Simulation summary

Q: What does r2SCAN meta-GGA give for an O atom (bonded to 1 In, 1 Ga and 2 Zn; 4.00 Å from the defect) at interstitial H (charge -1; as a hydroxyl; nearest metals Zn at 2.2 Å, Zn at 2.3 Å, In at 2.5 Å, In at 2.6 Å and In at 2.7 Å) in amorphous InGaZnO4 (cooled at 270 K/ps) (remark: not checked against measurements; a learned potential made the glass; metals trap two of the electrons, and in HSE06 such forms are almost never as stable as charge +1; includes a lasting rearrangement of the glass; without the cell's charged background, about 0.2 eV higher per unit of positive charge; with the core hole its sign may differ)?
A: The initial-state oxygen 1s core-electron binding energy minus its mean value in the film without defects is -0.51 eV and the O 1s BE shift (initial state only, same atom, defective minus pristine) is -0.76 eV.

Q: What does r2SCAN meta-GGA give for an O atom (bonded to 3 In and 1 Ga; to 2 In and 1 Ga without the defect; 3.79 Å from the defect) at interstitial H (charge -1; as a hydroxyl; nearest metals In at 2.2 Å, Zn at 2.4 Å, Zn at 2.5 Å, In at 2.5 Å and In at 2.9 Å) in amorphous oxide with a metal composition of In:Ga:Zn = 5:1:6 (remark: not checked against measurements; a learned potential made the glass; metals trap two of the electrons, and in HSE06 such forms are almost never as stable as charge +1; includes a lasting rearrangement of the glass; without the cell's charged background, about 0.2 eV higher per unit of positive charge; with the core hole its sign may differ)?
A: The initial-state oxygen 1s core-electron binding energy minus its mean value in the film without defects is -0.09 eV and the O 1s BE shift (initial state only, same atom, defective minus pristine) is -0.04 eV.

Q: What does r2SCAN meta-GGA give for an O atom (bonded to 2 Ga and 1 Zn; 2.98 Å from the defect) at interstitial H (charge +1; as a hydroxyl; nearest metals Ga at 2.4 Å, Zn at 2.4 Å, Ga at 2.6 Å, Ga at 3.1 Å and Ga at 3.2 Å) in amorphous gallium-zinc oxide (5:1 Ga:Zn) (remark: not checked against measurements; a learned potential made the glass; without the cell's charged background, about 0.2 eV higher per unit of positive charge; with the core hole its sign may differ)?
A: The initial-state oxygen 1s core-electron binding energy minus its mean value in the film without defects is 0.25 eV and the O 1s BE shift (initial state only, same atom, defective minus pristine) is 0.18 eV.

Task: estimate the r2SCAN meta-GGA result for an O atom (bonded to 1 In, 1 Ga and 1 Zn; 3.60 Å from the defect) at an O vacancy (charge +2; the missing O was bonded to 2 Ga and 1 Zn; nearest metals Zn at 2.2 Å, Ga at 2.3 Å, Ga at 2.3 Å, Ga at 3.0 Å and Ga at 3.2 Å) in amorphous In-Ga-Zn oxide (In:Ga:Zn = 1:2:1) (remark: not checked against measurements; a learned potential made the glass; without the cell's charged background, about 0.2 eV higher per unit of positive charge; with the core hole its sign may differ).
Answer: initial-state oxygen 1s core-electron binding energy minus its mean value in the film without defects -0.32 eV and O 1s BE shift (initial state only, same atom, defective minus pristine) 0.17 eV

Task: estimate the r2SCAN meta-GGA result for an O atom (bonded to 1 In and 3 Zn; 3.94 Å from the defect) at interstitial H (charge -1; as a hydroxyl; nearest metals Zn at 2.3 Å, Zn at 2.4 Å, Zn at 2.5 Å, In at 2.5 Å and Zn at 2.7 Å) in amorphous oxide with a metal composition of In:Ga:Zn = 2:1:3 (remark: not checked against measurements; a learned potential made the glass; it may ionize in a larger cell; metals trap two of the electrons, and in HSE06 such forms are almost never as stable as charge +1; includes a lasting rearrangement of the glass; without the cell's charged background, about 0.2 eV higher per unit of positive charge; with the core hole its sign may differ).
Answer: initial-state oxygen 1s core-electron binding energy minus its mean value in the film without defects 0.15 eV and O 1s BE shift (initial state only, same atom, defective minus pristine) 0.28 eV

Task: estimate the r2SCAN meta-GGA result for an O atom (neighbours Ga at 1.89 Å (which has 5 O), Zn at 2.08 Å (5 O), In at 2.10 Å (6 O), In at 2.26 Å (6 O)) in amorphous oxide with a metal composition of In:Ga:Zn = 4:2:3 (defect-free, quenched sample 4) (remark: not checked against measurements; a learned potential made the glass).
Answer: initial-state oxygen 1s core-electron binding energy minus its mean value in the film without defects -0.42 eV

Q: What does r2SCAN meta-GGA give for an O atom (bonded to 2 In and 1 Ga; 2.56 Å from the defect) at interstitial H (charge +1; as a hydroxyl; nearest metals In at 2.7 Å, In at 2.7 Å, In at 2.8 Å, In at 3.2 Å and Ga at 3.4 Å) in amorphous In-Ga-Zn oxide (In:Ga:Zn = 2:1:1) (remark: not checked against measurements; a learned potential made the glass; without the cell's charged background, about 0.2 eV higher per unit of positive charge; with the core hole its sign may differ)?
A: The initial-state oxygen 1s core-electron binding energy minus its mean value in the film without defects is 0.61 eV and the O 1s BE shift (initial state only, same atom, defective minus pristine) is 0.17 eV.

Task: estimate the r2SCAN meta-GGA result for an O atom (bonded to 3 In and 1 Zn; 3.61 Å from the defect) at an O vacancy holding one H (charge +1; as H on metal; the missing O was bonded to 2 In and 2 Zn; nearest metals Zn at 1.9 Å, In at 2.1 Å, In at 2.9 Å, Zn at 3.1 Å and Ga at 3.1 Å) in amorphous oxide with a metal composition of In:Ga:Zn = 3:1:2 (remark: not checked against measurements; a learned potential made the glass; without the cell's charged background, about 0.2 eV higher per unit of positive charge; with the core hole its sign may differ).
Answer: initial-state oxygen 1s core-electron binding energy minus its mean value in the film without defects -0.21 eV and O 1s BE shift (initial state only, same atom, defective minus pristine) -0.14 eV

Task: estimate the r2SCAN meta-GGA result for an O atom (bonded to 1 In, 1 Ga and 1 Zn; 2.78 Å from the defect) at interstitial H (charge -1; as H on metal; nearest metals Ga at 1.6 Å, Ga at 2.4 Å, Zn at 2.5 Å, Zn at 3.0 Å and In at 3.5 Å) in amorphous oxide with a metal composition of In:Ga:Zn = 2:2:1 (remark: not checked against measurements; a learned potential made the glass; usually not the lowest form at this charge; includes a lasting rearrangement of the glass; without the cell's charged background, about 0.2 eV higher per unit of positive charge; with the core hole its sign may differ).
Answer: initial-state oxygen 1s core-electron binding energy minus its mean value in the film without defects 0.37 eV and O 1s BE shift (initial state only, same atom, defective minus pristine) -0.02 eV

Task: estimate the r2SCAN meta-GGA result for an O atom (bonded to 1 In, 1 Ga and 1 Zn; 3.25 Å from the defect) at interstitial H (charge +1; as a hydroxyl; nearest metals Ga at 2.5 Å, Zn at 2.7 Å, In at 2.8 Å, Ga at 3.4 Å and Ga at 3.4 Å) in amorphous oxide with a metal composition of In:Ga:Zn = 1:3:2 (remark: not checked against measurements; a learned potential made the glass; without the cell's charged background, about 0.2 eV higher per unit of positive charge; with the core hole its sign may differ).
Answer: initial-state oxygen 1s core-electron binding energy minus its mean value in the film without defects 0.26 eV and O 1s BE shift (initial state only, same atom, defective minus pristine) 0.01 eV

Q: What does r2SCAN meta-GGA give for an O atom (bonded to 1 In, 1 Ga and 1 Zn; to 2 In, 1 Ga and 1 Zn without the defect; 2.57 Å from the defect) at an O vacancy holding one H (charge -1; as H on metal; the missing O was bonded to 1 In, 1 Ga and 1 Zn; nearest metals Ga at 1.8 Å, Zn at 2.0 Å, In at 2.5 Å, Zn at 3.0 Å and Zn at 3.3 Å) in amorphous oxide with a metal composition of In:Ga:Zn = 2:1:2 (remark: not checked against measurements; a learned potential made the glass; it may ionize in a larger cell; metals trap two of the electrons, and in HSE06 such forms are almost never as stable as charge +1; includes a lasting rearrangement of the glass; without the cell's charged background, about 0.2 eV higher per unit of positive charge; with the core hole its sign may differ)?
A: The initial-state oxygen 1s core-electron binding energy minus its mean value in the film without defects is -0.01 eV and the O 1s BE shift (initial state only, same atom, defective minus pristine) is -0.14 eV.

Q: What does r2SCAN meta-GGA give for an O atom (bonded to 3 In and 1 Zn; 2.44 Å from the defect) at interstitial H (charge +1; as a hydroxyl; nearest metals Zn at 2.2 Å, In at 2.5 Å, In at 2.6 Å, In at 2.7 Å and In at 2.9 Å) in amorphous oxide with a metal composition of In:Ga:Zn = 10:1:1 (remark: not checked against measurements; a learned potential made the glass; without the cell's charged background, about 0.2 eV higher per unit of positive charge; with the core hole its sign may differ)?
A: The initial-state oxygen 1s core-electron binding energy minus its mean value in the film without defects is -0.55 eV and the O 1s BE shift (initial state only, same atom, defective minus pristine) is 0.01 eV.

Task: estimate the r2SCAN meta-GGA result for an O atom (bonded to 2 Ga and 2 Zn; 3.51 Å from the defect) at an O vacancy holding one H (charge +1; as H on metal; the missing O was bonded to 1 Ga and 2 Zn; nearest metals Ga at 1.9 Å, Zn at 2.0 Å, Zn at 2.3 Å, In at 3.0 Å and Ga at 3.4 Å) in amorphous In-Ga-Zn oxide (In:Ga:Zn = 5:1:3) (remark: not checked against measurements; a learned potential made the glass; without the cell's charged background, about 0.2 eV higher per unit of positive charge; with the core hole its sign may differ).
Answer: initial-state oxygen 1s core-electron binding energy minus its mean value in the film without defects 0.75 eV and O 1s BE shift (initial state only, same atom, defective minus pristine) 0.01 eV